Computed values

monoclinic zirconium dioxide (P21/c), defect pair of carbon incorporated on the oxygen sublattice and nitrogen incorporated on the oxygen sublattice, charge 0, spin 1/2, on the O site with 4 Zr at a mean 2.21 Å and the O site with 3 Zr at a mean 2.09 Å, about C1 symmetry, nucleus: Zr with 6 O at 2.08 to 2.21 Å and 1 C at 2.46 Å, 3.04 Å from the atom with the most spin; HSE (remark: this charge is never the stable one; the isotropic part is numerically unsure by about 3 MHz; the isotropic part lacks core polarization); ⁹¹Zr isotropic hyperfine coupling constant -62.5 MHz